Q: What does GGA-PBEsol give for MoCoRhGa (P4/mmm) (2 + 2 superlattice)?
A: The energy of formation is -0.23 eV/atom.

Task: estimate the MS1 result for ZrMnGeC (P-6m2) (remark: doubtful: it includes the strain energy of another functional's geometry).
Answer: energy of formation -0.38 eV/atom

Task: estimate the SevenNet-0 (machine-learned potential) result for KNaNb2O6 (Pmma) (2 + 2 superlattice).
Answer: energy of formation -2.45 eV/atom

Task: estimate the MS-PBEl result for CeZrS4 (P4/mmm) (1 + 1 superlattice).
Answer: energy of formation -1.50 eV/atom

Q: What does r²SCAN give for TaMoRhCu5 (Amm2) (1 + 1 superlattice)?
A: The energy of formation is 0.14 eV/atom.

Task: estimate the r²SCAN result for Ti2TaNbC3 (Cm) (1 + 1 superlattice).
Answer: energy of formation -0.88 eV/atom

Q: What does GGA-PBEsol give for KEuO2 (R-3m)?
A: The energy of formation is -2.47 eV/atom.

Task: estimate the RPA@PBEsol result for FePtNi (P-6m2) (remark: doubtful: it includes the strain energy of another functional's geometry).
Answer: energy of formation -0.18 eV/atom

Task: estimate the MACE-MPA-0 (machine-learned potential) result for HfW2N (P4/nmm).
Answer: energy of formation -0.80 eV/atom

Task: estimate the GGA-PBEsol result for Ta4CoNi (Cmmm) (2 + 2 superlattice).
Answer: energy of formation -0.25 eV/atom

Q: What does GGA-PBEsol give for BaSrCaMg (Pm) (2 + 2 superlattice)?
A: The energy of formation is -0.02 eV/atom.

Q: What does GGA-PBEsol give for Hf4InGaC2 (P-3m1) (3 + 3 superlattice)?
A: The energy of formation is -0.77 eV/atom.

Task: estimate the PET-OMat-S (machine-learned potential) result for Ti4InPb (Amm2) (1 + 1 superlattice).
Answer: energy of formation -0.09 eV/atom

Q: What does WC give for CoAlGe (P4/nmm) (remark: doubtful: it includes the strain energy of another functional's geometry)?
A: The energy of formation is -0.37 eV/atom.

Task: estimate the MS2 result for PdPtB (Pmn2_1) (1 + 1 superlattice) (remark: doubtful: it includes the strain energy of another functional's geometry).
Answer: energy of formation -0.18 eV/atom

Q: What does SevenNet-l3i5 (machine-learned potential) give for Lu3AlO (Pm-3m)?
A: The energy of formation is -1.44 eV/atom.

Task: estimate the GGA-PBEsol result for ordered GaP0.5Sb0.5 (Cm).
Answer: energy of formation -0.18 eV/atom

Task: estimate the PET-OMat-S (machine-learned potential) result for Hf2GaB (R3m).
Answer: energy of formation -0.45 eV/atom

Q: What does GGA-PBEsol give for Ba3SrCa4Sn2Si2 (P1) (2 + 2 superlattice)?
A: The energy of formation is -0.57 eV/atom.

Task: estimate the HSE result for La2CoNi (P-3m1) (1 + 1 superlattice) (remark: doubtful: it includes the strain energy of another functional's geometry).
Answer: energy of formation -0.03 eV/atom

Task: estimate the GGA-PBEsol result for Ca2Pd4SnGeSi2 (P4mm) (2 + 2 superlattice).
Answer: energy of formation -0.77 eV/atom

Q: What does MACE-MPA-0 (machine-learned potential) give for LaGaTe2 (Pmn2_1)?
A: The energy of formation is -1.11 eV/atom.

Task: estimate the r²SCAN result for Mn5Fe (Cmmm) (remark: doubtful).
Answer: energy of formation 0.10 eV/atom

Q: What does GGA-PBEsol give for Ba6SnGeO2 (P4/mmm) (1 + 1 superlattice)?
A: The energy of formation is -1.44 eV/atom.